When single V atom on Se-deficient freestanding monolayer 1T-PtSe2, with a closest pair of Se atoms removed from the top and bottom surfaces (relaxed adsorbed position, 46 atoms per periodic cell of the sheet) is calculated with HSE06+rVV10 on r2SCAN+rVV10 geometries, the HOMO energy referenced to vacuum at the atom-bearing face is -5.69 eV and the lowest unoccupied level relative to vacuum on the atom side is -4.51 eV.
We ran r2SCAN+rVV10 on the reaction Si-CH3 + HF → Si-F + CH4 of one molecule with one Si-CH3 bond in amorphous carbon-doped silicon oxide (SiCOH) with a methyl/Si molar ratio of two thirds (represented by Si27C18O45H54) (single typical site: bond length 1.84 Å, Si under attack with 3 O and 1 C neighbors, departing C with 3 H and 1 Si neighbors and angles to the bond of 110°, 111° and 111°) (remark: this method missed its lab check on reaction energies; the glass is a bond-switching model) and found that its energy change on reaction (starting from the free gas and the empty glass, by-product lost to the gas phase, negative if energetically favoured) is -1.50 eV.
When an O atom (bonded to 1 In, 1 Ga and 1 Zn at 1.85 to 2.19 Å) in amorphous In-Ga-Zn oxide (In:Ga:Zn = 3:1:2) (defect-free, quenched sample 7) is calculated with HSE06 on r2SCAN geometries (remark: such values missed their lab check; a learned potential made the glass), the ¹⁷O quadrupole coupling constant (C_Q) is 4.65 MHz.
We ran RPBE ΔSCF on r2SCAN+rVV10 geometries on a surface Ru atom (bonded to 9 Ru, and to O of the adsorbate; 1.2 Å below the adsorbate-free surface's top heavy atom) beside reacted N2O (split into N2 (on Ru) and O (on Ru)) on O-precovered Ru(0001) (0.25 ML, hcp sites, 2×2) (θ = 0.99 nm⁻²) (remark: other products may be lower) and found that its EB(Ru 3d5/2) (EF = 0, calibrated to one experimental line) is 279.87 eV and its Ru 3d5/2 BE shift from the substrate signal is -0.12 eV.
We ran r2SCAN+rVV10 on rescaled r2SCAN geometries on the point defect H_i in NbN (space group P-6m2) (ground-state configuration, H adjacent to 3 Nb and 6 N, H2 gas as the H reservoir) (remark: not checked against measurements) and found that its heat of solution without zero-point correction is 0.60 eV and its solution energy including r2SCAN zero-point energy is 0.76 eV.
We ran RPBE + Boltzmann transport with electron-phonon scattering on B2 MgAg (space group Pm-3m) (remark: the same calculation in r2SCAN missed its lab check on Hall coefficients for a constant mean free path) and found that its ordinary Hall coefficient R0 in the weak-field limit at 295 K (negative for electron-like carriers) is 0.189 ×10⁻¹⁰ m³/C and its lattice-scattering-limited Hall mobility at 295 K is 4.8 cm²/(V s).
We ran HSE06-D3(BJ)//r2SCAN+rVV10 on the reaction O-H* + MoCp2H2 → O-MoH2(C5H5)* + CpH (MoCp2H2 = bis(cyclopentadienyl)dihydridomolybdenum) at a full inhibitor layer of bis(dimethylamino)dimethylsilane (bound by SiMe2(NMe2)2 + H* → SiC4H12N* + C2H7N; 1.8 per nm²) on amorphous Al2O3 with 7.2 OH per nm² (1.11 nm² cell) (remark: not checked against measurements; one patch of a glass that a learned potential made; the slab has a lower form) and found that its ΔE‡ relative to the separated reactants is 2.05 eV, its reaction barrier from the adsorbed state is 2.69 eV, its shift of the transition-state energy by the inhibitor, inhibited less uninhibited surface, each at its best site is 1.40 eV, its reaction energy from the separated reactants to the adsorbed products is 1.28 eV and its reaction energy from the separated reactants to the separated products is 1.32 eV.
When the first intermediate in the aqueous cleavage of the Si-N bond of SiF3-NHSiH3 (a cluster model of silicon nitride) by two HF (3 further explicit waters, etchant at 1 mol/L, its parts already together, associative path; at this point: adduct) is calculated with ωB97M-V/SMD//B3LYP-D4, the Wiberg bond index of the Si–N bond to the leaving group is 0.72, the q_IAO(central Si) is 2.01 e and the q_IAO(leaving N) is -1.17 e.